DFT results

At the MS-B86bl level, DyAl2Si2 [P-3m1] (remark: not the ground state) shows a N(E) within ~0.2 eV of E_F of 1.114 states/eV per atom, a spin polarization near the Fermi level of -80.59 % and a largest local magnetic moment (spin contribution) of 4.588 Bohr magnetons. According to r2SCAN+SOC, Pb at the In position in Au2 Hf2 In1 [P4₂/mnm] (on 1 of 8 sublattice sites) (remark: doubtful: it includes the strain energy of another functional's geometry) has an energy of substitution of 0.9 eV. At the r2SCAN+SOC level, a (110)-oriented surface of In1 Mg1 Pt1 [F-43m] (8.9 Å thick layer) shows a calculated energy band gap of 0.0 eV. At the GAM level, Ca at the Mg position in Mg1 Mo1 Rh2 [P4/mmm] (on 1 of 8 sublattice sites) shows an energy of substitution of 1.4 eV.